First-principles data

| compound | symmetry | functional | remark | E_form [eV atom⁻¹] | experiment |
|---|---|---|---|---|---|
| CaRuAs | P-6m2 | rMS-RPBEl | - | -0.41 | - |
| Ba2CuZnGa2 | P-6m2 | rSCAN | doubtful: it includes the strain energy of another functional's geometry | -0.28 | - |
| MgScCu | P-62m | r2SCAN | - | -0.16 | - |
| Ag2HgSnS2Te2 | Fmm2 | r2SCAN | - | -0.22 | - |
| Ga4CO4 | Cmc2_1 | r2SCAN+D4 | doubtful: it includes the strain energy of another functional's geometry | -1.55 | - |
| CoAgSn2 | P-3m1 | PBEsol | - | -0.04 | - |
| Li4H2O2BrCl | Pm | PBEsol+D3(BJ) | - | -1.73 | - |
| CaCuAl | P4/nmm | r2SCAN+SOC | - | -0.28 | - |
| SrCu2Te2 | P-3m1 | BEEF-vdW | - | -0.66 | - |
| In3BP4 | Amm2 | PBEsol | - | 0.02 | - |
| Zr2TiN | P6_3/mmc | LDA | doubtful: it includes the strain energy of another functional's geometry | -0.99 | - |
| PtAl | P4/nmm | LDA | doubtful: it includes the strain energy of another functional's geometry | -1.00 | PtAl (P213): formation enthalpy -47.95 kcal/mol, or -1.04 eV/atom (298 K) |
| TiSiC2 | P-4m2 | LDA | - | -0.01 | - |
| HfS | P63mc | LDA | - | -1.19 | - |
| Pb3SSeTe | P3m1 | LDA | doubtful: it includes the strain energy of another functional's geometry | -0.48 | - |
| SrIrRhO6 | P312 | LDA | doubtful | -1.63 | - |
| FePtAl2 | P4/mmm | RPA@PBEsol | doubtful: it includes the strain energy of another functional's geometry | -0.68 | - |
| TaPt | P4/mmm | r2SCAN | - | -0.66 | - |
| SrTiNiAs2 | I-4m2 | LDA | doubtful: it includes the strain energy of another functional's geometry | -0.91 | - |
| ordered PbGe0.5Sn0.5 | Pmm2 | SOGGA11 | - | 0.27 | - |
| La3MgN | P4/mmm | HSE06 | doubtful: it includes the strain energy of another functional's geometry | -0.60 | - |
| CsVOBr3Cl | P1 | rVV10 | - | -1.69 | - |
| YPt3P | I4mm | r2SCAN | - | -1.11 | - |
| HfZr2Pt3In3 | Amm2 | LDA | doubtful: it includes the strain energy of another functional's geometry | -0.82 | - |
| Ge3P4 | P-43m | MS2 | doubtful: it includes the strain energy of another functional's geometry | 0.03 | - |
| NbCo4Ga | F-43m | PBEsol | - | -0.19 | - |
| ordered Ge2.5Sn1.5C3 | Cm | HSE06 | - | 0.76 | - |
| Sb4S3SeTe2 | R3m | HSE06+D3(BJ) | - | -0.22 | - |
| Al4BAs3Sb2 | R3m | PBEsol | - | -0.02 | - |
| SrCaNi2C2 | Fmmm | PET-OMat-S (machine-learned potential) | - | 0.05 | - |
| LiTiPdAl | F-43m | AM05 | - | -0.56 | - |
| CuAgHgGeS4 | I-4 | HSE06 | - | -0.36 | - |